* rhombohedral LaAlO3 (R-3c), N atom occupying an O lattice site complexed with a F atom occupying an O lattice site: HSE06 (remark: the host may rearrange around F_O–N_O(+3)) (3+/4+) level relative to the valence band maximum 1.11 eV, (3+/4+) level's depth below the conduction band minimum 4.36 eV
* cubic ZrW2O8 (P2_13), Nb atom occupying a Zr lattice site: r2SCAN with HSE06 band edges (0/+) level relative to the valence band maximum 3.89 eV, (0/+) level's depth below the conduction band minimum 1.29 eV, (−/0) level relative to the valence band maximum 4.59 eV, (−/0) level's depth below the conduction band minimum 0.59 eV, (2−/−) level relative to the valence band maximum 5.11 eV, (2−/−) level's depth below the conduction band minimum 0.07 eV